Calculated properties

Within PBEsol on r2SCAN geometries, interstitial O (1.8 Å into the amorphous Ta2O5 from the electrode's outer plane; nearest its centre are O at 0.0 Å, Ti at 1.8 Å and Ti at 1.8 Å) in a stack of amorphous Ta2O5 between TiN(001) electrodes with 5.2 more O per nm² (remark: atoms' shifts narrowly missed their lab check; one small model of the interface; includes a wider rearrangement of the stack; atoms move off their sites) is found to have an initial-state Ti 2p XPS shift produced by the defect at a single atomic site 3.5 Å from its center of -0.25 eV and an initial-state Ti 2p XPS shift produced by the defect at a single atomic site 3.6 Å from its center of 0.03 eV.